crystal; case; theory; remark; σ_peak (O K-edge absorption, 1st of 3 peaks) [Mb]; O K-edge absorption cross section at the 2nd of 3 peaks [Mb]; peak absorption cross section σ_peak at the oxygen K edge (3rd peak out of 3) [Mb]
a-InGaZnO4; "O atom (neighbours Ga at 1.90 Å (which has 4 O), In at 2.13 Å (5 O), In at 2.14 Å (5 O); 2.67 Å from the defect) at an O vacancy (charge 0; the missing O was bonded to 1 In, 1 Ga and 1 Zn; nearest metals In at 1.8 Å, Zn at 1.9 Å, Ga at 2.3 Å, In at 2.9 Å and In at 3.5 Å), convolved with a 1 eV broadening function, energies calibrated on the observed peak of ZnO"; r2SCAN with a full core hole; "not checked against measurements; a learned potential made the glass"; 1.40; 0.70; 0.51